Simulation summary

At the r2SCAN level, a Si-for-Te substitution (SiTe) in stannite Cu2GeTe4Zn (site fraction 1/16) shows a theoretical occupied-unoccupied gap of 0.000 eV. At the HSE06 level, Na substituting for Ba in Ba2LaRuO6 in P-1 (1 in 6) (remark: not the ground state) shows a theoretical occupied-unoccupied gap of 0.683 eV, a total magnetic moment per cell of 8 μB and a largest on-site spin moment of 2.176 μB.